DFT results

According to DFT-PBE, tau-manganese aluminum has a volumetric mass density of 5.145 g cm⁻³, an average nearest-neighbor distance of 2.615 Å, a unit-cell parameter a of 2.751 Å, a cell length c of 3.495 Å and an average Al-site bond length (12 nearest neighbors) of 2.660 Å. In the lab, it shows a = 2.77, c = 3.54 Å (τ, tetragonally distorted CsCl type). In the lab, MnAl (τ (L1_0), P4/mmm) shows a density of 5.2 g/cm³.